Simulation summary

DSH run on La2RbTlO4 (P-6m2), on the lattice of CsRbLa2O4 finished: theoretical smallest direct gap = 3.625 eV
GGA-PBEsol run on VHf2TaSi4 (Pmmm), at 3 GPa finished: density of states within about 0.2 eV of the Fermi level = 0.500 states/eV per atom